| crystal | system | method | remark | result |
|---|---|---|---|---|
| OH⁻ attack on the Si-O bond of SiH$_{3}$-OH in water | explicit solvation by 3 further H2O, 1 mol dm⁻³ etchant, by an associative mechanism | PBE0-D3(BJ)/SMD//B3LYP-D4 | this method missed its lab check | Gibbs energy barrier at 25 °C (largest rise from the reactants or any minimum reached first) 53.0 kJ/mol; log10 of the Eyring rate per bond in s⁻¹ (25 °C, 1 mol/L of etchant) 3.5 |
| aqueous-phase scission of the silicon–oxygen bond in SiF$_{3}$-OSiH$_{3}$ (a molecular model for SiO$_{2}$) by HF | 1 extra explicit H2O, 1 M etchant, associative mechanism | PBE0-D3(BJ)/SMD//B3LYP-D4 | this method missed its lab check | Gibbs energy barrier at 25 °C (largest rise from the reactants or any minimum reached first) 66.2 kJ/mol; log10 of the Eyring rate per bond in s⁻¹ (25 °C, 1 mol/L of etchant) 1.2 |
| Si–N bond cleavage by HF together with H$_{3}$O⁺ in the silicon nitride cluster model SiH(OH)$_{2}$-NHSiH$_{3}$ in aqueous solution | extra explicit H2O: 3, etchant: 1 mol/L, preassociated, mechanism: associative | ωB97M-V/C-PCM//B3LYP-D4 | this method missed its lab check; ωB97M-V's Si-N barriers are far below those from measured etch rates | Gibbs energy barrier at 25 °C (largest rise from the reactants or any minimum reached first) 17.7 kJ/mol; log10 of the Eyring rate per bond in s⁻¹ (25 °C, 1 mol/L of preassociated etchant) 9.7 |
| the aqueous cleavage of the Hf-O bond of Hf(OH)3-OTi(OH)3 (a cluster model of doped or mixed HfO2) by HCl | 3 further explicit waters, etchant at 1 mol/L, its parts already together, an alternative to the lowest path found, a path on which the metal first binds the new group | LC-ωPBE-D3(BJ)/SMD//B3LYP-D4 | this method missed its lab check; the metal has fewer neighbors than in many solids, so may react far more easily than its film; the metal may hold too few waters; ωB97M-V's barriers on metals are below measured ones; forms with a further bridge, which can be much lower, were left out | Gibbs energy barrier at 25 °C (largest rise from the reactants or any minimum reached first) 72.2 kJ/mol |
| aqueous cleavage of the Si-Si bond of SiH(OSiH3)2-SiH3 (a cluster model of silicon's native oxide) by acid hydrolysis with H3O⁺ | 3 extra explicit H2O, [etchant] = 1 M, direct, adduct-free alternative to the lowest pathway found | LC-ωPBE-D3(BJ)/SMD//B3LYP-D4 | this method missed its lab check; probably too high, as the hydronium must stay beside the bond | Gibbs energy barrier at 25 °C (largest rise from the reactants or any minimum reached first) 173.6 kJ/mol |
| the aqueous cleavage of the Zr-O bond of ZrF3-OSi(OH)3 (a cluster model of a silicate of Zr) by H3PO4 | 3 further explicit waters, etchant at 1 mol/L, a path on which the metal first binds the new group | LC-ωPBE-D3(BJ)/SMD//B3LYP-D4 | this method missed its lab check; the metal has fewer neighbors than in many solids, so may react far more easily than its film; the metal may hold too few waters; ωB97M-V's barriers on metals are below measured ones; forms with a further bridge, which can be much lower, were left out | Gibbs energy barrier at 25 °C (largest rise from the reactants or any minimum reached first) 31.1 kJ/mol; log10 of the Eyring rate per bond in s⁻¹ (25 °C, 1 mol/L of etchant) 7.4 |
| aqueous cleavage of the Si-O bond of Si(OSiH3)2(SiH3)-OSiH3 (a cluster model of silicon's native oxide) by H3PO4 | explicit solvation by 3 further H2O, 1 mol dm⁻³ etchant, by an associative mechanism | ωB97M-V/SMD//B3LYP-D4 | this method missed its lab check | Gibbs energy barrier at 25 °C (largest rise from the reactants or any minimum reached first) 76.5 kJ/mol; log10 of the Eyring rate per bond in s⁻¹ (25 °C, 1 mol/L of etchant) -0.6; log10 of the second-order Eyring rate constant per bond in L mol⁻¹ s⁻¹ (25 °C, dilute limit) -0.6 |
| acid hydrolysis of the Ge–O bond in the GeO$_{2}$ cluster model Ge(OH)$_{3}$-OGe(OH)$_{3}$ by aqueous H$_{3}$O⁺ | explicit solvation by 4 further H2O, 1 mol dm⁻³ etchant, by an associative mechanism | PBE0-D3(BJ)/SMD//B3LYP-D4 | this method missed its lab check; probably too high, as the hydronium must stay beside the bond | Gibbs energy barrier at 25 °C (largest rise from the reactants or any minimum reached first) 44.3 kJ/mol; log10 of the Eyring rate per bond in s⁻¹ (25 °C, 1 mol/L of etchant) 5.0 |
| HO$_{2}$⁻-mediated cleavage of the Si-N bond of the silicon nitride cluster model Si(NH$_{2}$)$_{2}$(OH)-NH$_{2}$ in water, the O-O bond of HO$_{2}$⁻ staying intact | explicit solvation by 3 further H2O, 1 mol dm⁻³ etchant, by an associative mechanism | LC-ωPBE-D3(BJ)/SMD//B3LYP-D4 | this method missed its lab check; ωB97M-V's Si-N barriers are far below those from measured etch rates | Gibbs energy barrier at 25 °C (largest rise from the reactants or any minimum reached first) 40.6 kJ/mol; log10 of the Eyring rate per bond in s⁻¹ (25 °C, 1 mol/L of etchant) 5.7 |
| OH⁻-mediated Si–O bond scission in the SiO$_{2}$ model cluster SiF$_{3}$-OSiH$_{3}$ in water | microsolvated by 2 extra waters, 1 mol/L etchant, associative route, not the most favorable path found | LC-ωPBE-D3(BJ)/SMD//B3LYP-D4 | this method missed its lab check; rough, as a constrained structure stands in for a saddle | Gibbs energy barrier at 25 °C (largest rise from the reactants or any minimum reached first) 81.1 kJ/mol |
| breaking of the Si-O bond in Si(OH)$_{2}$F-OH with H$_{2}$PO$_{4}$⁻ as the aqueous etching species | explicit solvation by 3 further H2O, 1 mol dm⁻³ etchant, by an associative mechanism | PBE0-D3(BJ)/SMD//B3LYP-D4 | this method missed its lab check | Gibbs energy barrier at 25 °C (largest rise from the reactants or any minimum reached first) 35.1 kJ/mol; log10 of the Eyring rate per bond in s⁻¹ (25 °C, 1 mol/L of etchant) 6.6 |
| aqueous cleavage of the Ge-Ge bond of GeH3-GeH3 (a cluster model of germanium) by water (helped by NH3) | 3 extra explicit H2O, [etchant] = 1 M, direct route, no adduct | r2SCAN-D4/SMD//B3LYP-D4 | this method missed its lab check; ωB97M-V's barriers for Ge and SiGe are far above those from measured etch rates | Gibbs energy barrier at 25 °C (largest rise from the reactants or any minimum reached first) 119.8 kJ/mol; log10 of the Eyring rate per bond in s⁻¹ (25 °C, 1 mol/L of etchant) -8.2 |